DFT results

formula  space group  method  remark  density of states within about 0.4 eV of the Fermi level [states/eV per atom]
Cd5Al2  C2/c, #15  MGGAC  doubtful  0.343